We ran r2SCAN on a neutral iridium antisite on the indium site (IrIn) (12-fold site) in In$_4$IrPtSc$_2$ (space group #38) (24-atom cell, chemical potentials of the pure elements) and found that its E$_{form}$ is 0.5 eV.

When a neutral native zirconium interstitial (Zr$_\text{i}$) in InNZr$_4$ (space group #10) (24-atom cell, chemical potentials of the pure elements) is calculated with PET-MAD-S 1.6 (machine-learned potential), the E$_{form}$ is 4.7 eV.

We ran HSE06+D3(BJ) on a neutral sulfur antisite on the selenium site (SSe) (site 3 of 3) in Pt$_3$S$_2$Se$_3$Te (space group #8) (27-atom cell, chemical potentials of the pure elements) (remark: doubtful: it includes the strain energy of another functional's geometry) and found that its E$_{form}$ is 0.0 eV.

When a neutral Ga vacancy (9-fold site) in Hf3Co2Ga4 (space group P3) (27-atom cell, from the pure elements) is calculated with SevenNet-0 (machine-learned potential) (remark: doubtful: it relaxed to a cell whose proportions differ from the given one's by over 8%), the E$_{form}$ is 1.0 eV.

When a neutral tin vacancy defect (VSn) (site 3 of 3) in Ga$_3$MgSn$_4$Sr$_2$ (space group #21) (30-atom cell, chemical potentials of the pure elements) is calculated with PBEsol, the E$_{form}$ is 0.5 eV.

We ran MACE-MPA-0 (machine-learned potential) on neutral hydrogen in an interstitial position (H$_\text{i}$) in SbY$_3$ (space group #1) (Y-rich limit, 32-atom supercell) and found that its E$_{form}$ is -1.1 eV.

When a neutral magnesium vacancy defect (VMg) (next to 10 Mg and 2 Y) in Mg$_5$Y (space group #155) (Mg-rich limit, 24-atom supercell) is calculated with LDA (remark: doubtful: it includes the strain energy of another functional's geometry), the E$_{form}$ is 1.0 eV.

When a neutral oxygen vacancy defect (VO) in CCdFKO$_3$ (space group #188) (42-atom cell, chemical potentials of the pure elements) is calculated with r2SCAN, the E$_{form}$ is 4.2 eV.

When neutral carbon in an interstitial position (C$_\text{i}$) in ordered HfAs$_{0.5}$P$_{0.5}$ (space group #160) (52-atom cell, chemical potentials of the pure elements) is calculated with r2SCAN+SOC (remark: doubtful: it includes the strain energy of another functional's geometry), the E$_{form}$ is 2.9 eV.

We ran r2SCAN on a neutral palladium vacancy defect (VPd) (8-fold site) in Pd$_2$Te$_3$ (space group #148) (Pd-rich limit, 40-atom supercell) (remark: doubtful) and found that its E$_{form}$ is 0.4 eV.

We ran HSE06 on a neutral hafnium vacancy defect (VHf) (12-fold site) in ordered Hf$_{2.5}$Zr$_{1.5}$N (space group #15) (40-atom cell, chemical potentials of the pure elements) (remark: doubtful: it includes the strain energy of another functional's geometry) and found that its E$_{form}$ is 2.5 eV.

When a neutral native hafnium interstitial (Hf$_\text{i}$) in HfMgO$_6$Y$_2$ (space group #146) (40-atom cell, chemical potentials of the pure elements) is calculated with r2SCAN-L (remark: doubtful: it includes the strain energy of another functional's geometry), the E$_{form}$ is 6.2 eV.

We ran LDA on a neutral Ba vacancy in BaRhAl6 (space group P4/mmm) (32-atom cell, from the pure elements) (remark: doubtful: it includes the strain energy of another functional's geometry) and found that its E$_{form}$ is 3.7 eV.

When a neutral tellurium vacancy defect (VTe) (site 1 of 5) in Pd$_3$Te$_{10}$Zr$_2$ (space group #2) (30-atom cell, chemical potentials of the pure elements) is calculated with r2SCAN-L (remark: doubtful: it includes the strain energy of another functional's geometry), the E$_{form}$ is 1.1 eV.

When a neutral sulfur antisite on the selenium site (SSe) (next to 3 Pb and 3 Sn) in Pb$_2$SSe$_3$Sn$_2$ (space group #166) (32-atom cell, chemical potentials of the pure elements) is calculated with rSCAN (remark: doubtful: it includes the strain energy of another functional's geometry), the E$_{form}$ is 0.0 eV.

We ran MACE-MPA-0+D3(BJ) (machine-learned potential) on a neutral antimony vacancy defect (VSb) (site 4 of 4) in AsIn$_3$Sb$_2$ (space group #156) (36-atom cell, chemical potentials of the pure elements) and found that its E$_{form}$ is 1.4 eV.

When a neutral Hg-on-Zn antisite in CdHgZn2S4 (space group P-42m) (32-atom cell, from the pure elements) is calculated with PBEsol, the E$_{form}$ is 1.3 eV.

We ran MACE-MPA-0 (machine-learned potential) on a neutral oxygen vacancy defect (VO) (site 3 of 3) in CaO$_5$Se$_2$ (space group #15) (32-atom cell, chemical potentials of the pure elements) and found that its E$_{form}$ is 2.4 eV.

When a neutral mercury vacancy defect (VHg) (site 2 of 2) in Cd$_3$Hg$_2$Te$_6$Zn (space group #6) (24-atom cell, chemical potentials of the pure elements) is calculated with PBEsol, the E$_{form}$ is 1.8 eV.

We ran r2SCAN on a neutral copper vacancy defect (VCu) (site 2 of 5) in AuCu$_7$Sn$_8$ (space group #10) (32-atom cell, chemical potentials of the pure elements) and found that its E$_{form}$ is 0.4 eV.

When a neutral zirconium vacancy defect (VZr) in N$_8$TaY$_3$Zr$_3$ (space group #166) (30-atom cell, chemical potentials of the pure elements) is calculated with HSE06 (remark: doubtful: it includes the strain energy of another functional's geometry), the E$_{form}$ is 6.7 eV.

We ran r2SCAN on a neutral Si vacancy (next to 3 Ge and 1 Si) in Sn5Ge4Si3 (space group Cm) (36-atom cell, from the pure elements) and found that its E$_{form}$ is 0.2 eV.

We ran r2SCAN+D3(BJ) on a neutral phosphorus vacancy defect (VP) in F$_2$O$_6$P$_2$Zr (space group #147) (33-atom cell, chemical potentials of the pure elements) and found that its E$_{form}$ is 17.0 eV.

When a neutral silver vacancy defect (VAg) in AgCu$_9$ (space group #65) (Cu-rich limit, 50-atom supercell) is calculated with LDA (remark: doubtful: it includes the strain energy of another functional's geometry), the E$_{form}$ is 1.8 eV.

When a neutral gallium vacancy defect (VGa) in Al$_2$Fe$_5$Ga (space group #139) (32-atom cell, chemical potentials of the pure elements) is calculated with r2SCAN (remark: doubtful: it relaxed to a cell whose proportions differ from the given one's by over 8%), the E$_{form}$ is 2.1 eV.

When a neutral native copper interstitial (Cu$_\text{i}$) in Cu$_2$O$_8$Sr$_5$ (space group #139) (45-atom cell, chemical potentials of the pure elements) is calculated with r2SCAN+D3(BJ)-ATM (remark: doubtful: it includes the strain energy of another functional's geometry), the E$_{form}$ is 0.9 eV.

We ran r2SCAN on a neutral iron vacancy defect (VFe) in Al$_2$FeMgRh$_4$ (space group #123) (32-atom cell, chemical potentials of the pure elements) and found that its E$_{form}$ is 2.4 eV.

We ran PBEsol on a neutral native yttrium interstitial (Y$_\text{i}$) in CuSiY (space group #194) (24-atom cell, chemical potentials of the pure elements) and found that its E$_{form}$ is 3.1 eV.

When neutral hydrogen in an interstitial position (H$_\text{i}$) in Al$_4$Cu (space group #139) (Al-rich limit, 25-atom supercell) is calculated with SevenNet-l3i5 (machine-learned potential), the E$_{form}$ is 0.2 eV.

We ran HSE06 on neutral hydrogen in an interstitial position (H$_\text{i}$) in Au$_6$CaZn$_6$ (space group #191) (39-atom cell, chemical potentials of the pure elements) (remark: doubtful: it includes the strain energy of another functional's geometry) and found that its E$_{form}$ is 0.7 eV.

We ran GAM on a neutral palladium vacancy defect (VPd) in GeNi$_3$PdSi$_3$ (space group #6) (32-atom cell, chemical potentials of the pure elements) (remark: doubtful: it includes the strain energy of another functional's geometry) and found that its E$_{form}$ is 2.7 eV.

When a neutral Ge interstitial in Cu2Ge (space group P4/nmm) (24-atom cell, Cu-rich) is calculated with HSE06 (remark: doubtful: it includes the strain energy of another functional's geometry), the E$_{form}$ is 1.0 eV.